r2SCAN run on AlCRu3 (#221) finished: width of the hyperbolic range of photon energy = 0.00 eV, chroma C* = 8, lightness L* = 78, redness a* = -7, yellowness b* = -4, least plasma energy over polarisations = 4.05 eV